DFT results

WC gives Pb₃Cd₂S₃Te₂ (space group R3m, #160) (remark: doubtful: it includes the strain energy of another functional's geometry) a formation energy of -0.48 eV/atom.
PBEsol gives In₄NPSb₂ (space group R3m, #160) ((0001)-plane biaxial strain: +3%, cell clamped out of plane) a density of states within about 0.2 eV of the Fermi level of 0.162 states/eV per atom, an energy relative to the unstrained cell of 15.60 meV/atom and a mean in-plane stress, positive in tension of 2.989 GPa.
PBEsol gives Ag₂CuSbSe₄ (space group Pmm2, #25) a density of 5.962 g/cm³ and a mean distance to the nearest neighbour of 2.474 Å.
TM gives Li3SbO4 (space group I4/mmm) an electron effective mass of 0.58 m_e.
HSE06 predicts that TiNiCuAl (space group P3̄m1, #164) has a volume of 13.5 Å³/atom.
rev-vdW-DF2 gives Ta₂PdPtGe₂ (space group Pmc2₁, #26) a density of states within about 0.4 eV of the Fermi level of 0.536 states/eV per atom.
LDA (VWN) gives Cr2B (space group I4/mcm) (at 3 GPa) a density of states within about 0.2 eV of the Fermi level of 0.887 states/eV per atom.
PBEsol+SOC predicts that SmPd3B (space group Pm-3m) has a magnetic moment of 1.11 μB/atom.
HSE03 gives Sr₂LiAgIn₄Si₂ (space group Amm2, #38) a density of states within about 0.2 eV of the Fermi level of 0.181 states/eV per atom.
r2SCAN predicts that Rb₂NiH₄ (space group I4/mmm, #139) has a lattice constant a of 5.929 Å, a lattice constant c of 7.892 Å, a density of 2.797 g/cm³ and a mean distance to the nearest neighbour of 1.929 Å.
GW (G0W0 from r2SCAN) gives coesite (silica) (-1.6% (010) biaxial strain) a calculated band gap of 9.09 eV. When unstrained SiO2 (quartz, P3121) is measured, the band gap is 9.0 eV (approximate).
r2SCAN gives AlSiO₃ (space group P3̄1m, #162) (remark: doubtful) an electron effective mass of 2.42 m_e.
rev-vdW-DF2 predicts that In₃TeS₂ (space group P3̄m1, #164) (same cell size and shape as Bi₃TeS₂) has a density of states within about 0.4 eV of the Fermi level of 0.322 states/eV per atom.
r2SCAN predicts that MgCdCoAs₂O₈ (space group P1, #1) ((001)-plane biaxial strain: +1.6%, cell clamped out of plane) (remark: doubtful) has a hole mass (harmonic mean over directions) of 5.560 m_e.
PET-OMAD-S (machine-learned potential) gives Mg₃HgZn₂S₆ (space group Cm, #8) a bulk modulus of 62 GPa.
PBEsol gives Au2In2Sb (space group P-3m1) a volume of 23.5 Å³/atom.